First-principles data

* KNiFeF6 in P312: r2SCAN+U magnetization 0.25 T
* Ti3Ni2Ga4 in C2/m: r²SCAN magnetization 0.17 T, spin polarization at the Fermi level -19 %
* La4SnAs2 in I-42d: r2SCAN+rVV10 magnetization 0.031 T, spin polarization at the Fermi level 2 %
* VFeNi2 in P4/mmm: r²SCAN magnetization 0.22 T, spin polarization at the Fermi level -92 %